{"formula": "wurtzite AlN containing 41.7 at.% scandium relative to total cations", "case": "(0001) thin film, -3% epitaxial strain, one Al28Sc20N48 SQS supercell, lowest unconstrained path found for ferroelectric switching of 48 f.u.", "xc": "r2SCAN+rVV10", "V‡ per cation site [Å3]": 23.73, "(c/a)_TS": 1.659, "theoretical band gap (at the transition state) [eV]": 3.6}